Task: estimate the DFT (r2SCAN) result for the (115) facet of orthorhombic dimanganese boride.
Answer: surface energy 2.79 J/m²

Task: estimate the DFT (r2SCAN) result for LaNb2O6 [Pnma].
Answer: shear modulus 78 GPa and Young's modulus 203 GPa

Task: estimate the DFT (r2SCAN) result for LaY2H6 [P4/mmm].
Answer: bulk modulus 77 GPa

Task: estimate the DFT (r2SCAN) result for Ti2RhCu2Ge2Si2 [P4mm].
Answer: net magnetic moment 0.00 μB per atom

Task: estimate the DFT (r2SCAN) result for VMoC [C2/m] (remark: the magnetic order is undecided).
Answer: largest atomic moment 0.32 μB, magnetisation 0.00 T, size of the spin polarisation at Fermi level 0.00 % and lead of parallel spins over the best other order -3 meV per magnetic atom

Q: What does a test of r²SCAN+U's magnetic order (no splitting calculated) give for Ti3O5 [P-1] (remark: not an altermagnet)?
A: The mean altermagnetic splitting in HSE06 is 0.000 eV.

Task: estimate the r²SCAN+rVV10 result for ZrRuF8 [P2/m].
Answer: volume 13.1 Å³ per atom

Q: What does r²SCAN+rVV10 give for BaSn2S2 [P-3m1]?
A: The shear modulus is 15 GPa and the Young's modulus is 40 GPa.

Task: estimate the DFT (r2SCAN) result for Dy2PdGeO6 [P21/c].
Answer: volume 12.0 Å³ per atom

Q: What does hybrid DFT (HSE06) give for YOsO4 [P21]?
A: The net magnetic moment is 0.00 μB per atom.

Q: What does hybrid DFT (HSE06) give for MgSc2ZrO6 [R3]?
A: The calculated least direct gap is 6.30 eV and the calculated band gap with spin-orbit coupling is 6.24 eV.

Task: estimate the DFT (r2SCAN) result for Al3VO7 [R3m].
Answer: shear modulus 73 GPa and Young's modulus 191 GPa